{"compound": "amorphous HfO2 with 6.7 OH per nm²", "system": "reaction [C4H9S]* + Hf(NMe2)4 → NMe2* + [C4H9S]Hf(NMe2)3 (Hf(NMe2)4 = tetrakis(dimethylamido)hafnium) at a full inhibitor layer of butanethiol (bound by BuSH + OH* → C4H9S* + H2O; 3.3 per nm²), less one molecule per cell,, 1.19 nm² cell", "method": "ωB97M-V//r2SCAN+rVV10", "remark": "not checked against measurements; in the adsorbed product the ligand only bridges to the surface; one patch of a glass that a learned potential made", "ΔE, separated reactants → adsorbed products [eV]": -1.60}
{"compound": "non-crystalline InGaZnO₄ formed by cooling at 270 kelvin per picosecond", "system": "O atom (bonded to 1 In, 2 Ga and 1 Zn; 3.37 Å from the defect) at an O vacancy (charge +2; the missing O was bonded to 1 Ga and 2 Zn; nearest metals Ga at 2.0 Å, Ga at 3.0 Å, Zn at 3.0 Å, Zn at 3.0 Å and Ga at 3.1 Å)", "method": "r2SCAN", "remark": "such values missed their lab check; a learned potential made the glass; includes a lasting rearrangement of the glass", "¹⁷O quadrupolar coupling constant C_Q [MHz]": -1.24, "EFG asymmetry parameter η": 0.22}
{"compound": "amorphous InGaZnO_x (In/Ga/Zn molar ratio 1/1/4)", "system": "O atom (bonded to 1 Ga and 3 Zn; 3.42 Å from the defect) at interstitial H (charge +1; as a hydroxyl; nearest metals Zn at 2.3 Å, Zn at 2.5 Å, Zn at 2.5 Å, In at 2.6 Å and Ga at 2.7 Å)", "method": "HSE06 on r2SCAN geometries", "remark": "such values missed their lab check; a learned potential made the glass", "¹⁷O quadrupolar coupling constant C_Q [MHz]": 1.97}
{"compound": "hydroxylated bixbyite In2O3(111), with 3.4 bridging OH per nm², after replacing 3.4 OH per nm² by Br", "system": "1.78 nm² cell", "method": "r2SCAN+rVV10", "number of broken back bonds per cell": 0.0}
{"compound": "bare Au(111) surface", "system": "ordered monolayer of the alkyne C20H38 (R-C≡CH → RCC* + ½ H2, R = octadecyl), grafting density 4.58 molecules/nm², 1 per simulation cell", "method": "rev-vdW-DF2", "remark": "this kind of calculation missed its lab check; such tilts were far too large; without the herringbone reconstruction", "tail tilt angle θ from the surface normal [degrees]": 39}
{"compound": "N on O's site in a stack of monoclinic ZrO2(010) between TiN(001) electrodes with 5.5 more O per nm²", "system": "7.3 Å from the electrode's outer plane at interface 1, in the monoclinic ZrO2, at a site bonded to 3 Zr, 9.2×10¹³ per cm²", "method": "LAK", "remark": "one site in one model; not checked against measurements", "formation energy with the electron reservoir at the electrode Fermi level and N₂ and O₂ molecules as the atomic reservoirs [eV]": 4.17}
{"compound": "3C-GaP", "system": "Ga interstitial (Gaᵢ), charge +2, spin 1/2, about Td symmetry, nucleus: P with 5 Ga at 2.41 to 2.46 Å, 2.41 Å from the atom with the most spin, mean of 4 alike", "method": "HSE06", "spin density integrated over the atom's Voronoi cell [electrons]": 0.038, "s-projected spin magnetization within the atom's PAW sphere [electrons]": 0.004, "integrated p spin density inside the atomic PAW sphere [electrons]": 0.006, "integrated d spin density inside the atomic PAW sphere [electrons]": 0.010}
{"compound": "substitutional Mo on the Ni site in amorphous Ni₅₀Zr₅₀", "system": "arithmetic mean over sites", "method": "PBEsol on r2SCAN geometries", "remark": "the same calculation in r2SCAN missed its lab check; a learned potential made the glass; only 1 site gave a value; sites were chosen for an easy hop of the host's atom", "ΔE_a vs Ni self-diffusion, vacancy hop (barrier difference − binding) [eV]": 0.14}
{"compound": "surface decomposition of Ni(CH₂CHCH)* to Ni* + CH₂CHCH* over Ni(111)", "method": "optB88-vdW//rev-vdW-DF2", "remark": "the same calculation in rev-vdW-DF2 missed its lab check", "E_TS − E_IS, with the adsorbed reactant as initial state [eV]": 0.30}
{"compound": "interstitial H near the interface of amorphous SiO2 on amorphous InGaZnO4", "system": "6.0 Å into the amorphous SiO2 from interface 2, bonded to 1 O at charge +1, bonded to 1 Si at charge -1", "method": "HSE06", "remark": "one site in one model; one charge is only metastable; its depth differs with its charge; this method missed its lab check; includes rebonding", "ε_vert(-1→0) − E_VBM(a-InGaZnO₄) [eV]": 0.54, "Franck-Condon relaxation energy in charge state 0 after the vertical transition from -1 [eV]": 2.56, "1D configuration coordinate offset ΔQ, charge states 0/-1 [amu^½ Å]": 6.8}
{"compound": "gas-phase reaction SnBr₃⁻ → SnBr₂⁻ + Br", "method": "ωB97M-V//ωB97X-D3(BJ)", "remark": "not checked against measurements", "fragmentation energy at 0 K [eV]": 3.66}
{"compound": "aqueous cleavage of the Si-O bond of SiF2-O in the ring SiF2O(SiH2O)4 (a cluster model of SiO2) by HF2⁻", "system": "microsolvated by 3 extra waters, 1 mol/L etchant, associative route", "method": "LC-ωPBE-D3(BJ)/SMD//B3LYP-D4", "remark": "this method missed its lab check", "ΔG‡ of TS4 (Si–O bond scission) measured from the separated reactants at 25 °C [kJ/mol]": 11.1, "Gibbs free energy of the product complex relative to the separated reactants at 25 °C [kJ/mol]": -4.6}
{"compound": "reaction Al(CH3CH(CH2)CH3)2I* → Al(CH3CH(CH2)CH3)I* + CH3CH(CH2)CH3* on Al-terminated θ-CuAl2(001)", "method": "optB88-vdW//rev-vdW-DF2", "remark": "the same calculation in rev-vdW-DF2 missed its lab check; an earlier saddle may be higher; no saddle was found on the path", "activation energy along the proposed path, from the adsorbed reactant [eV]": 0.27, "maximum energy along the proposed reaction path, relative to the gas-phase reactant [eV]": -1.56}
{"compound": "amorphous Ta₂O₅ film surface with an areal OH density of 4.7/nm²", "system": "reaction C4H10O3P* + H2O → BuPO3H2 + OH* at a full inhibitor layer of butylphosphonic acid (bound by BuPO3H2 + OH* → PC4H10O3* + H2O; 4.7 per nm²), A = 1.27 nm² per cell", "method": "rev-vdW-DF2//r2SCAN+rVV10", "remark": "r2SCAN+rVV10 missed its lab check on layers' densities and losses; one patch of a glass that a learned potential made; the reference surface relaxed to a lower form; the slab has a lower form", "ΔE, separated reactants → adsorbed products [eV]": -0.28, "overall energy change of reaction from isolated reactants to isolated products [eV]": 1.19, "byproduct desorption energy, E_des [eV]": 1.46}
{"compound": "TiN(111), with a full layer of O in the places of the next N, and H on one O in three", "system": "reaction O-H* + MoO2Cl2 → O-MoO2Cl* + HCl, 0.93 nm² cell", "method": "optB88-vdW//r2SCAN+rVV10", "remark": "r2SCAN+rVV10 missed its lab check on barriers; the path was followed in a higher electronic state", "transition-state energy relative to the separated reactants [eV]": -0.36}
{"compound": "*HCOOH → *HCOO + *H over Rh(111)", "method": "harmonic transition-state theory on optB88-vdW//rev-vdW-DF2", "remark": "the same calculation in rev-vdW-DF2 missed its lab check on barriers", "log10 k_fwd (s⁻¹) at 200 °C": 10.4, "log10 k_fwd (s⁻¹) at 300 °C": 10.9, "log10 k_fwd (s⁻¹) at 400 °C": 11.2, "300 °C reverse rate constant per site at unit coverages, log10(k/s⁻¹)": 5.4, "log10 of the reactive sticking coefficient at 300 °C": 0.0}